Cu2CaO2 in I4_1/amd, #141, temperature: 600, bands: hse06, doping: 21; r²SCAN's bands fitted to HSE06's (with spin-orbit coupling); band gap (+) or band overlap (−) of the band structure used, in HSE06 with SOC 2.73 eV
Cu4ZrSe4 in P-43m, temperature: 300, bands: hse06, doping: 19; r²SCAN's bands fitted to HSE06's (with spin-orbit coupling); band gap (+) or band overlap (−) of the band structure used, in HSE06 with SOC 2.51 eV
MgS2 in Pa-3, #205, temperature: 600, bands: hse06, doping: 21; r²SCAN's bands fitted to HSE06's (with spin-orbit coupling); band gap (+) or band overlap (−) of the band structure used, in HSE06 with SOC 3.54 eV
Li2LaScCd2Sb4 in P-3m1, temperature: 300, bands: hse06, doping: 20; r²SCAN's bands fitted to HSE06's (with spin-orbit coupling); band gap (+) or band overlap (−) of the band structure used, in HSE06 with SOC 0.13 eV
Zr2KSbSe6 in P-31m, #162, temperature: 600, bands: hse06, doping: 21; r²SCAN's bands fitted to HSE06's (with spin-orbit coupling); band gap (+) or band overlap (−) of the band structure used, in HSE06 with SOC 1.89 eV
Bi3PbIn3Ni7Zr6Th in R3, #146, temperature: 900, bands: hse06, doping: 19; r²SCAN's bands fitted to HSE06's (with spin-orbit coupling); band gap (+) or band overlap (−) of the band structure used, in HSE06 with SOC 0.47 eV
MoZrTeSeS2 in P-3m1, #164, temperature: 300, bands: hse06, doping: 20; r²SCAN's bands fitted to HSE06's (with spin-orbit coupling); band gap (+) or band overlap (−) of the band structure used, in HSE06 with SOC 0.14 eV
Mo5SrO8 in P2_1/c, #14, temperature: 900, bands: hse06, doping: 19; r²SCAN's bands fitted to HSE06's (with spin-orbit coupling); band gap (+) or band overlap (−) of the band structure used, in HSE06 with SOC 0.67 eV
pyrite platinum pernitride, temperature: 600, bands: hse06, doping: 21; r²SCAN's bands fitted to HSE06's (with spin-orbit coupling); band gap (+) or band overlap (−) of the band structure used, in HSE06 with SOC 2.64 eV
PdBa4As2 in I-42d, #122, temperature: 600, bands: hse06, doping: 19; r²SCAN's bands fitted to HSE06's (with spin-orbit coupling); band gap (+) or band overlap (−) of the band structure used, in HSE06 with SOC 0.93 eV
SnHgAg2Te4 in I-4, #82; r²SCAN's bands fitted to HSE06's (with spin-orbit coupling); band gap (+) or band overlap (−) of the band structure used, in HSE06 with SOC 0.29 eV